When BaSiO2S (P4/mmm) is calculated with PBE+D3, the mean atomic volume is 14.7 Å^3/atom.